Calculated properties

[GGA-PBEsol] tungsten zinc oxide (W2ZnO4) (space group Fd-3m, #227), (111)-plane biaxial strain: -1.5%: cell volume per atom = 10.9 Å3/atom
[LDA] Pb3SeTe2 (space group Immm): calculated energy gap = 0.29 eV
[HSE] barium manganese hydride (Ba2MnH7) (space group Cm, #8): calculated minimum direct energy gap = 2.885 eV, Hill shear modulus = 13.94 GPa, Young's modulus (Voigt–Reuss–Hill average) = 37.55 GPa, Poisson's ratio from the Hill-averaged bulk and shear moduli = 0.347, polycrystalline longitudinal sound velocity = 3.728 km/s, aggregate shear-wave velocity VS = 1.805 km/s
[HSE] W2Cr3Si (space group Amm2): cell volume per atom = 12.9 Å3/atom